{"compound": "GdZr4C4N", "space_group": "P4/nmm, #129", "method": "r²SCAN", "enthalpy of formation [eV atom⁻¹]": -1.12}